Calculated properties

r2SCAN+rVV10 gives the ligand transfer F* + Si(CH3)4 → CH3* + SiF(CH3)3, which hands CH3 to a top Pb atom (originally bonded to 7 F) on beta-PbF$_2$ (111) (in-plane supercell area: 1.35 nm2) a net Bader charge on the reacting Pb atom at the saddle point of 1.53 e, a net Bader charge on the reacting F atom at the saddle point of -0.91 e, a net Bader charge on the reacting Si atom at the saddle point of 2.96 e and a net Bader charge on the reacting C atom at the saddle point of -0.52 e.